* NaVO2F2 in P21, Si on V's site: r²SCAN with HSE06 band edges (0/-) charge transition level above the VBM 2.73 eV, (0/-) charge transition level below the CBM 1.13 eV
* AuBaLaSe2Te in Cmcm, Zr atom occupying a La lattice site: r²SCAN+rVV10 with HSE06 band edges (remark: further charges may be stable) (+/0) charge transition level above the VBM 1.13 eV, (+/0) charge transition level below the CBM 0.63 eV